Computed values

At the r²SCAN level, an O atom (bonded to 1 In and 2 Ga; 3.38 Å from the defect) at an O vacancy holding one H (charge -1; as H on metal; the missing O was bonded to 1 In, 1 Ga and 2 Zn; nearest metals Ga at 1.7 Å, Zn at 1.9 Å, In at 2.4 Å, Zn at 2.5 Å and Ga at 3.5 Å) in amorphous InGaZnO4 (cooled at 3 K/ps) (remark: not checked against measurements; a learned potential made the glass; it may ionize in a larger cell; metals trap two of the electrons, and in HSE06 such forms are almost never as stable as charge +1; without the cell's charged background, about 0.2 eV higher per unit of positive charge; with the core hole its sign may differ) shows an initial-state O 1s core-level binding energy shift relative to the O average in the defect-free film of 0.01 eV and an O 1s binding energy shift in the initial-state approximation, relative to the same atom without the defect of -0.05 eV.